First-principles data

Q: What does vdW-DF give for PtTeSe [P-3m1] (remark: doubtful: it includes the strain energy of another functional's geometry)?
A: The heat of formation is -0.11 eV/atom.

Q: What does HSE06 give for CoPt$_{3}$Ni$_{2}$Si$_{3}$ [Imm2] (remark: doubtful: it includes the strain energy of another functional's geometry)?
A: The heat of formation is -0.17 eV/atom.

Task: estimate the evGW0@r²SCAN result for Rb$_{2}$Pb$_{2}$AsP [R3m] (at the lattice parameters of Cs$_{2}$Pb$_{2}$AsP).
Answer: computed minimum direct band gap 0.647 eV

Q: What does PBEsol give for InGa$_{3}$Sb$_{3}$As [R3m]?
A: The V/N is 28.5 A^3/atom.